Crystal  Case  Functional  Remark  Mean length of the stretching bonds [Å]
Si3N4 (amorphous, surface NH2: 4.3 nm⁻², surface NH: 4.3 nm⁻²)  band of the Hf-Cl stretch of Cl bonded to Hf (mixed with the Hf-N stretch of NH2 bonded to Hf and Si; one mode per cell) at the reacting site after the step N-H* + HfCl4 → N-HfCl3* + HCl, computational cell 1.2 nm² in area  rev-vdW-DF2  one small patch, and a learned potential made the glass; the product may have lower forms  2.348